wurtzite AlN (P6_3mc), complex formed by a Be-for-Al substitution and a Hf-for-Al substitution (Be_Al–Hf_Al), charge -1, spin 1/2, about C1 symmetry, nucleus: Al with 4 N at 1.87 to 1.90 Å, 5.41 Å from the atom with the most spin / hybrid DFT (HSE06) (remark: the isotropic part lacks core polarization) / isotropic ²⁷Al HFCC 20.0 MHz / ²⁷Al anisotropic hyperfine constant b (A∥ = a + 2b) 0.94 MHz